{"formula": "intermetallic Lu2Pt(001) surface", "sg": "Pnma", "case": "thickness t = 12.7 Å", "xc": "r2SCAN+SOC", "average DOS within approximately ±0.2 eV of the Fermi level [states/eV per atom]": 0.900}
{"formula": "V4Mo5", "sg": "I4/mmm", "case": "(110) surface, 19.4 Å film", "xc": "r2SCAN+SOC", "average DOS within approximately ±0.2 eV of the Fermi level [states/eV per atom]": 0.702}
{"formula": "WMo2CrN4", "sg": "P-6m2", "case": "(11-20) surface, 7.0 Å film", "xc": "PBEsol", "average DOS within approximately ±0.2 eV of the Fermi level [states/eV per atom]": 0.578}
{"formula": "Al5Si (aluminum silicide)", "sg": "P-62m", "xc": "r²SCAN", "average DOS within approximately ±0.2 eV of the Fermi level [states/eV per atom]": 0.417}